Computed values

| crystal | space group | case | functional | remark | magnetization M [Bohr magnetons per atom] |
|---|---|---|---|---|---|
| CuCl2 | P-3m1 | - | PBE+D3(BJ) | - | 0.33 |
| tetragonal MnS | I-4m2, No. 119 | - | GGA-PBEsol | - | 0.00 |
| triclinic Na4CrFe3O8 | P-1, No. 2 | - | r²SCAN | - | 0.12 |
| monoclinic AgVTe3O12 | P2, No. 3 | - | r²SCAN | - | 0.00 |
| MnFeNi2 | I-4m2 | - | GGA-PBEsol | - | 1.83 |
| GdYBr6 | - | ultrathin sheet | LDA | - | 0.88 |
| FeIr3PtNi3 | P-4m2 | - | r²SCAN | - | 0.59 |
| trigonal Mo2ReS6 | P3m1, No. 156 | (0001) biaxial strain, ε_∥ = +3%, ε_⊥ = 0 | PBE+D3(BJ) | - | 0.05 |
| orthorhombic FeCo3 | Cmmm, No. 65 | +1.5% axial strain in the [001] direction | BLYP | - | 1.86 |
| orthorhombic SrFe2Nb2O9 | Aea2, No. 41 | - | r²SCAN | - | 0.00 |
| hexagonal FeI3O9 | P63, No. 173 | +2.4% [0001] uniaxial strain, lateral dimensions fixed | GGA-PBE | not the ground state; doubtful | 0.38 |
| rhombohedral AlCrCSi | R3m, No. 160 | at a pressure of 6 GPa | PW91 | - | 0.13 |